r2SCAN run on La₂RhZnC in P4/mmm finished: heat of formation = -0.4 eV atom⁻¹